First-principles data

Calculations on the gas-phase reaction AlMe2(OiPr) + H2O → AlMe(OH)(OiPr) + CH4 with CCSD(T)//PBE0-D3(BJ) (remark: not checked against measurements) yield a ΔH_rxn at 298 K of -140.3 kJ mol⁻¹.
With ωB97M-V//PBE0-D3(BJ), we obtain for the gas-phase reaction SiHCl3 → SiHCl2 + Cl (remark: not checked against measurements) a ΔrH(298 K) of 467.2 kJ mol⁻¹.
With PBE0-D3(BJ), we obtain for the gas-phase reaction Ta(NtBu)(NEt2)3 + HF → Ta(NtBu)F(NEt2)2 + HNEt2 (remark: not checked against measurements) a ΔH_rxn at 298 K of -90.0 kJ mol⁻¹ and a reaction entropy at a temperature of 298 K and a pressure of 1 bar of 52 J/(mol K).
Calculations on the gas-phase abstraction pathway from SiH4 + OH to SiH3 + H2O with CCSD(T)//ωB97X-D3(BJ) yield a ΔrH(298 K) of -111.0 kJ mol⁻¹.
Calculations on the gas-phase reaction RhCl3 → RhCl2 + Cl with optB88-vdW//PBE0-D3(BJ) (remark: not checked against measurements; a ground state's spin is unsure) yield a ΔrH(298 K) of 249.1 kJ mol⁻¹.
Calculations on gas-phase silyl group transfer between MoO2Cl2 and Si2Cl6 producing MoO2(SiCl3)Cl and SiCl4 with PBE0-D3(BJ)//ωB97X-D3(BJ) (remark: not checked against measurements; a species has a lower, rearranged form) yield a ΔrH(298 K) of 30.2 kJ mol⁻¹.
With CCSD(T)//ωB97X-D3(BJ), we obtain for the gas-phase ligand exchange Ni(CH2CHCH2)Cp + AlCl3 → NiCpCl + Al(CH2CHCH2)Cl2 (remark: not checked against measurements; a large T1 diagnostic) a ΔrH(298 K) of 123.6 kJ mol⁻¹.
With PW6B95-D3(BJ)//ωB97X-D3(BJ), we obtain for the vapor-phase ligand metathesis of SiHCl3 with AlI3 giving SiHCl2I and AlClI2 (remark: not checked against measurements) a ΔrH(298 K) of 10.0 kJ mol⁻¹.